First-principles data

Calculations on the reaction O-SiCl3* + H2O2 → O-SiCl2(OOH)* + HCl (co-reactant's ligand exchange; following O-H* + SiCl4 → O-SiCl3* + HCl; the grafted Si is bonded to one O of the surface) on α-cristobalite SiO2(101) surface with 4.9 single silanol groups/nm² (1.63 nm² surface cell) with HSE06-D3(BJ)//r2SCAN+rVV10 yield a lowest unoccupied energy level of the product slab with respect to vacuum, without any gaseous by-product of -1.56 eV.
Calculations on the etch step (*Ge)2(*GeH)Ge(OH) + H2O(g) + H2O(g) → (*Ge)(*GeH)Ge(OH)2 + *GeH + H2O(g) (H2O breaking the Ge-Ge back bond, with a second H2O as the proton's relay) on (2×1)-reconstructed Ge(100) surface with each dimer atom capped by a single H (1.28 nm² supercell) with r2SCAN+rVV10 (remark: its k-points omit Γ, so the gap may be too wide) yield a vacuum-aligned lowest unoccupied level of the product slab, free of gaseous products of -3.65 eV.